Simulation summary

Mg3ZnO4 (space group R-3m), (11-20) surface, 6.0 Å film by PET-OMat-S (machine-learned potential) → specific surface energy 1.86 J/m²
TiNbO4 (space group P-421m), (100) surface, 4.8 Å film by DFT-PBE → specific surface energy 0.80 J/m²